Computed values

TiCoSi (space group Pnma, no. 62), using the VCoSi cell parameters by LAK (remark: doubtful: the average over energy may be far from the value at the Fermi level itself, and can even change the other way) -> average DOS within approximately ±0.4 eV of the Fermi level 0.659 states/eV per atom
SnSi3C2Ge2 (space group Pmm2, no. 25) by MACE-MPA-0 (machine-learned potential) (remark: doubtful: it relaxed to a cell whose proportions differ from the given one's by over 8%) -> bulk modulus B 88 GPa
TiPdGe2 (space group Pmn21, no. 31) by AM05 -> formation enthalpy -0.5 eV/atom
MgZnO2 (space group R-3m, no. 166), (0001)-plane biaxial strain: -1.6% by PBE -> lattice constant a 2.993 Å, c 14.95 Å, density 5.227 g cm⁻³, nearest-neighbor distance averaged over all atoms 2.117 Å, shortest center-to-vertex distance in the O coordination polyhedron 2.104 Å, maximum first-shell bond length around oxygen 2.157 Å
MoReS2Te2 (space group P-6m2, no. 187), pressure: 3 GPa by PBE+D3(BJ) -> (V − V_0)/V_0 -4.921 %
SnPtS2Se2, two-dimensional crystal, uniaxially strained in-plane by +2%, normal to a shortest lattice vector by rev-vdW-DF2 -> hole effective mass (harmonic mean over directions) 0.424 m₀, E_strained − E_unstrained 3.443 meV per atom, uniaxial stress as force per unit width (positive for tension) 1.380 N/m
ReMoS2Se2 (space group P3m1) by SCAN -> total DOS at the Fermi energy 0.476 states/eV per atom
AuBNBr (space group P3m1) by r2SCAN (remark: doubtful) -> average DOS within approximately ±0.2 eV of the Fermi level 0.139 states/eV per atom